Q: What does detailed balance with unit sticking on RPBE//rev-vdW-DF2 give for AlH2(CH2CHCH2)* on Al-terminated Ni2Al3(10-11) (remark: the same calculation in rev-vdW-DF2 missed its lab check on binding energies)?
A: The log10(k_des/s⁻¹) at 200 °C is 0.8, the log10(k_des/s⁻¹) at 300 °C is 4.0 and the log10(k_des/s⁻¹) at 400 °C is 6.2.

Q: What does detailed balance with unit sticking on r2SCAN+rVV10//rev-vdW-DF2 give for H2O* on Al-terminated NiAl(100) (remark: the same calculation in rev-vdW-DF2 missed its lab check on binding energies)?
A: The log10(k_des/s⁻¹) at 200 °C is 5.2, the log10(k_des/s⁻¹) at 300 °C is 7.0 and the log10(k_des/s⁻¹) at 400 °C is 8.1.

Task: estimate the detailed balance with unit sticking on rev-vdW-DF2 result for Al(acac)(CH3)2 adsorbed on Al/Cu-terminated η2-CuAl(001) (axes b < c < a) (acac: acetylacetonate) (remark: this method missed its lab check on binding energies).
Answer: log10(k_des/s⁻¹) at 200 °C -2.8, log10(k_des/s⁻¹) at 300 °C 1.2 and log10(k_des/s⁻¹) at 400 °C 4.0

Q: What does detailed balance with unit sticking on r2SCAN+rVV10//rev-vdW-DF2 give for AlClF2 adsorbed on Al-terminated D023-ZrAl3(110) (remark: the same calculation in rev-vdW-DF2 missed its lab check on binding energies)?
A: The log10(k_des/s⁻¹) at 200 °C is -9.4, the log10(k_des/s⁻¹) at 300 °C is -4.8 and the log10(k_des/s⁻¹) at 400 °C is -1.6.

Task: estimate the detailed balance with unit sticking on optB88-vdW//rev-vdW-DF2 result for Al(N(CH3)2)2Cl adsorbed on Al/Cu-terminated θ-CuAl2(101) (remark: the same calculation in rev-vdW-DF2 missed its lab check on binding energies).
Answer: log10(k_des/s⁻¹) at 200 °C -6.6, log10(k_des/s⁻¹) at 300 °C -2.1 and log10(k_des/s⁻¹) at 400 °C 1.1